compound & space group & system & functional & remark & result \\
\hline
Al(CH$_{3}$)$_{3}$* + WCl$_{5}$* → Al(CH$_{3}$)$_{3}$Cl* + WCl$_{4}$* on W(110) & - & - & harmonic transition-state theory on rev-vdW-DF2 & this method missed its lab check on barriers; only an estimate, as no saddle converged & log10 k$_{fwd}$ (s⁻¹ per site, unit coverages) at 200 °C 11.2; log10 k$_{fwd}$ (s⁻¹ per site, unit coverages) at 300 °C 11.6; log10 k$_{fwd}$ (s⁻¹ per site, unit coverages) at 400 °C 11.9 \\
dimerized Si(100)-(2×1), θ(H) = 1 ML, one H on every dimer atom & - & reaction Si-H* + Ir(acac)3 → Si-Ir(acac)2* + Hacac (ligand exchange on a hydrogen-ended surface), slab model with a 1.18 nm² lateral cell & rev-vdW-DF2//r2SCAN+rVV10 & not checked against measurements; a structure isn't fully relaxed; crowded by its periodic images & apparent activation energy (TS relative to the separated reactants) 1.20 eV \\
CuAl2 & I4/mcm & F migration by the interstitial mechanism, at the highest saddle for diffusion along [001], F next to 4 Al & r2SCAN & rough, from a coarse k-mesh & relaxation volume ΔV$_{rel}$ 10.3 Å^3 \\
hydroxylated wurtzite ZnO(0001) surface with a bridging OH density of 5.6 nm⁻² & - & reaction O-ZnEt* + O → O-Zn(CH2CH2)* + OH (hydrogen abstraction by a radical; following O-H* + ZnEt2 → O-ZnEt* + C2H6; the grafted Zn is bonded to one O and one OH of the surface), slab model with a 1.08 nm² lateral cell & rev-vdW-DF2//r2SCAN+rVV10 & not checked against measurements; charge probably enters the slab's conduction band, so it's sensitive to the k-mesh and method; the polar slab has an unscreened field & energy change on going from the separated reactants to the separated products -0.95 eV; reaction energy from separated reactants to separated products, best site found -1.10 eV \\